Simulation summary

Crystal	Case	Functional	Remark	Log10 of the forward rate constant in s⁻¹ (200 °C)	Log10 of the forward rate constant in s⁻¹ (300 °C)	Log10 of the forward rate constant in s⁻¹ (400 °C)
reaction Rh(C2H4)2(Cp)* → Rh(C2H4)(Cp)* + C2H4* on Rh(111) precovered with 7.6 CO per nm²	1.57 nm² of surface per periodic cell	harmonic transition-state theory on rev-vdW-DF2	this method missed its lab check on clean surfaces' barriers; may be too fast, as any rise to the separated fragments isn't counted	-11.3	-7.0	-4.0